{"compound": "Na2MnZnSb2", "space_group": "P-4m2, no. 115", "system": "(001)-plane biaxial strain: +2%", "method": "GGA-PBE", "volume [A^3/atom]": 25.1}